Simulation summary

According to r2SCAN meta-GGA, Sc₂HfRh intermetallic (P4/mmm) has a mean Bader basin volume (Sc) of 11.8 Å³, a mean Bader basin volume (Hf) of 30.0 Å³ and a mean Bader basin volume (Rh) of 25.9 Å³.
At the r2SCAN meta-GGA level, BaSc₄In₅ intermetallic (P4/mmm) shows a mean Bader basin volume (Ba) of 28.7 Å³, a mean Bader basin volume (Sc) of 13.7 Å³ and a mean Bader basin volume (In) of 33.2 Å³.
According to r²SCAN+rVV10, C₇H₁₀AgN₃O₃ (P-1) has a mean Bader basin volume (Ag) of 20.1 Å³, a mean Bader basin volume (C) of 9.4 Å³, a mean Bader basin volume (O) of 14.8 Å³, a mean Bader basin volume (N) of 10.0 Å³ and a mean Bader basin volume (H) of 5.3 Å³.
According to r2SCAN meta-GGA, CuIn intermetallic (P6/mmm) has a mean Bader basin volume (Cu) of 14.4 Å³ and a mean Bader basin volume (In) of 22.3 Å³.
At the r2SCAN meta-GGA level, EuMoO4 (I41/a) shows a mean Bader basin volume (Eu) of 16.5 Å³, a mean Bader basin volume (Mo) of 10.2 Å³ and a mean Bader basin volume (O) of 14.1 Å³.
According to r2SCAN meta-GGA, CaIrZn₂ intermetallic (Cmcm) has a mean Bader basin volume (Ca) of 13.9 Å³, a mean Bader basin volume (Ir) of 26.4 Å³ and a mean Bader basin volume (Zn) of 17.7 Å³.
According to r²SCAN+U, copper cobalt chromium fluoride (CuCoCrF₆) (P-31c) has a mean Bader basin volume (Cu) of 12.0 Å³, a mean Bader basin volume (Co) of 9.4 Å³, a mean Bader basin volume (Cr) of 7.7 Å³ and a mean Bader basin volume (F) of 13.0 Å³.
According to r2SCAN meta-GGA, Ca3LaPt4 (P4/mmm) has a mean Bader basin volume (Ca) of 12.7 Å³, a mean Bader basin volume (La) of 19.8 Å³ and a mean Bader basin volume (Pt) of 29.0 Å³.